BEEF-vdW predicts that V<sub>5</sub>S<sub>4</sub> in I4/m has a density of states within about 0.4 eV of the Fermi level of 0.659 states/eV per atom.
SevenNet-0 (machine-learned potential) predicts that the (001) surface plane of Sc<sub>4</sub>In<sub>2</sub>O in I4/mmm (film thickness 15.1 Å) has a surface energy of 0.26 J/m2.